## amorphous SiO$_2$ with a methylated surface, used as a model of SiOCH, having 2.8 Si-CH$_3$ and 1.4 OH per square nanometer, reaction Ru(tmm)(CO)3 → Ru(tmm)(CO)2* + CO (Ru(tmm)(CO)3 = tricarbonyl(trimethylenemethane)ruthenium), 1.45 nm² supercell, gas pressure 10 Pa
transition-state theory on r²SCAN+rVV10 results
remark: this method missed its lab check on sticking probabilities; one patch of a glass that a learned potential made; the slab may have a lower form; with estimated vibrations
log10 of net reaction events per site per second at 150 °C, disregarding competing reactions: -15.6
log10 of net reaction events per site per second at 250 °C, disregarding competing reactions: -12.7
log10 of net reaction events per site per second at 350 °C, disregarding competing reactions: -10.8
log10 of net reaction events per site per second at 450 °C, disregarding competing reactions: -9.3